formula; symmetry; case; functional; result
CoCu₇; P2/m, no. 10; -; PBEsol+DMFT; "highest long-lived on-site d-electron moment in the paramagnetic (PM) phase 0.962 μB; largest instantaneous d-shell magnetic moment 1.591 μB; quasiparticle mass enhancement 2.167"
Ag2ZnGeS2Se2; Fmm2; -; evGW0@r²SCAN; theoretical bandgap energy 1.08 eV
MgHgZnTe₃; Imm2, no. 44; under +3.6% shear between [010] and [001]; vdW-DF-C09; directional harmonic mean hole mass ⟨1/mh*⟩⁻¹ 0.197 m_e
GaInPAs; Pmm2, no. 25; P = 1 GPa; WC; theoretical bandgap energy 0.26 eV